Calculated properties

When the aqueous [Si(C9H6NO)(OH)4]⁻ ion (trigonal bipyramidal, singlet, ligand bound by 1 phenolic O; ligand, in any protonation state: 8-hydroxyquinolinate) is calculated with B3LYP-D4/C-PCM with no outer waters, the Si–O bond length to the phenolic donor is 1.810 Å, the min. bond length (Si-OH) is 1.688 Å and the largest Si–O(hydroxido) bond distance is 1.763 Å.